DFT results

At the r²SCAN level, tetragonal Cu3 Ni1 Pd4 (space group No. 123) (remark: metallic, and in good metals electrons carry most of the heat) shows a B/G ratio of 3.43, a longitudinal wave speed c_L of 4.76 km/s, a transverse speed of sound of 2.18 km/s, an average speed of sound of 2.46 km/s, a Debye temperature of 309 K and a theoretical minimum κ_L of 0.91 W/mK.